Computed values

Al(CH3CH(CH3)O)(CH3) adsorbed on Al-terminated γ-TiAl(110) was studied in rev-vdW-DF2, where its C-O bond length within the adsorbate equals 1.46 Å.
Within rev-vdW-DF2, Ru(CH$_2$CHCHCH$_2$)(CO) on Ru(0001) is found to have a C-O bond length within the adsorbate of 1.19 Å.
Mo(CO)(NO) on Mo(110) was studied in rev-vdW-DF2, where its C-O bond length within the adsorbate equals 1.30 Å, its Mo-N bond length within the adsorbate equals 2.09 Å and its N-O bond length within the adsorbate equals 1.44 Å.
Within rev-vdW-DF2, CH$_3$N(C)CHCH(O)N(CH)CH$_3$ on Co(0001) is found to have a C-O bond length within the adsorbate of 1.42 Å and a C-H bond length within the adsorbate of 1.16 Å.
Within rev-vdW-DF2, Ni(CH3N(CH3)CH2C(CH3)O) adsorbed on Ni-terminated δ-Ni2Si(100) (axes b < a < c) is found to have a C-O bond length within the adsorbate of 1.30 Å and a C-N bond length within the adsorbate of 1.49 Å.
Within rev-vdW-DF2, Al(CH3CH(CH2)CH3)(CH3CH(CH3)O) adsorbed on Al-terminated Al3Ti(110) is found to have a C-O bond length within the adsorbate of 1.46 Å.
Ru(Me-amd)2(CO) adsorbed on Al-terminated RuAl(100) (Me-amd: N,N'-dimethylacetamidinate) was studied in rev-vdW-DF2, where its C-O bond length within the adsorbate equals 1.18 Å.
Within rev-vdW-DF2, Al/Co-terminated CoAl(110) with adsorbed CH$_3$CHO is found to have a C-O bond length within the adsorbate of 1.38 Å.
Within rev-vdW-DF2, Mo(NH$_2$)(CO) adsorbed on the Mo/N-terminated (001) surface of β-Mo$_2$N is found to have a C-O bond length within the adsorbate of 1.25 Å, a Mo-N bond length within the adsorbate of 2.18 Å and a N-H bond length within the adsorbate of 1.02 Å.
Within rev-vdW-DF2, Ti(CH3CH(CH3)O)N adsorbed on N/Ti-terminated TiN(100) is found to have a C-O bond length within the adsorbate of 1.42 Å and a Ti-N bond length within the adsorbate of 1.81 Å.